First-principles data

Fe₃Al₂Ge [P6₃/mmc], (101̄3) slab by r2SCAN meta-GGA -> surface energy σ 1.70 J/m^2
TiReSi [P6̄2m], (101̄1) slab by r2SCAN meta-GGA -> surface energy σ 2.93 J/m^2
CaCr2Se4 [P2/m], (10-1) surface by r2SCAN meta-GGA (remark: may be polar) -> surface energy σ 0.60 J/m^2
P₄O₇Se [P1̄], (101) slab by r²SCAN+rVV10 -> surface energy σ 0.14 J/m^2
Te2SeO7 [Pmn21], (110) surface by r2SCAN meta-GGA -> surface energy σ 0.32 J/m^2
Bi₁₂SnO₂₀ [I23], (111) slab by r2SCAN meta-GGA -> surface energy σ 0.56 J/m^2
HgCd₄Te₅ [R3m], (112̄6) slab by r²SCAN+rVV10 (remark: perhaps lowered by a distortion) -> surface energy σ 0.47 J/m^2
AlI₃ [C2/m], (110) slab by r2SCAN meta-GGA -> surface energy σ 0.03 J/m^2
CuAl2-type Ta₂Ni, (321) slab, NSP calculation by r2SCAN meta-GGA -> surface energy σ 2.96 J/m^2
Cs₂TiS₃ [Cmcm], (201) slab by r2SCAN meta-GGA -> surface energy σ 0.20 J/m^2
half-Heusler TiCoSb, (111) slab, NSP calculation by r2SCAN meta-GGA (remark: may be polar) -> surface energy σ 1.97 J/m^2
orthorhombic Cu₄SnS₄, (010) slab by r2SCAN meta-GGA -> surface energy σ 0.34 J/m^2